DFT results

formation of OH* and H* from H₂O* on the Mo(110) slab with Cp preadsorbed at a surface density of 2.3 nm⁻², in-plane cell area 1.75 nm² by rev-vdW-DF2 => dTS(O-H), breaking bond 1.23 angstrom, absolute value of the transition-state imaginary frequency, frozen slab 1222 cm-1, total net Bader charge of the adsorbed species in the TS geometry -0.43 e, zero-point energy contribution to the forward activation barrier -0.18 eV